Calculated properties

1. dihafnium silicide in I4/mcm, +2% [110] uniaxial strain: PBEsol cell volume per atom 18.4 Å³/atom
2. Nb4Ta2TiZrGe4 in I4mm: PBEsol cell volume per atom 17.0 Å³/atom
3. Al4N3P in Pm: HSE06 cell volume per atom 12.4 Å³/atom
4. CoMnCaP2 in I-4m2: PET-OMat-S (machine-learned potential) cell volume per atom 14.8 Å³/atom
5. SnMnSr2O6 in I4/m: r2SCAN cell volume per atom 12.1 Å³/atom
6. SrYIr4 in F-43m: r2SCAN cell volume per atom 18.4 Å³/atom
7. SnGeSi in P-1: MACE-MPA-0 (machine-learned potential) cell volume per atom 25.6 Å³/atom
8. Ca4SbTe2Cl in I4/mmm: mBEEF cell volume per atom 32.2 Å³/atom